Task: estimate the DFT-HSE06 result for Sb2OSe2 (space group Cmc21).
Answer: calculated minimum direct band gap 1.11 eV, calculated fundamental gap including spin–orbit effects 0.62 eV and calculated E_g^dir (with SOC) 0.87 eV

Q: What does DFT-r2SCAN give for La2NiP2 (space group P63/mmc)?
A: The magnitude of the Ni quadrupole coupling constant is 27.0 MHz and the highest zero-field quadrupole resonance frequency of the Ni nuclei is 13.5 MHz.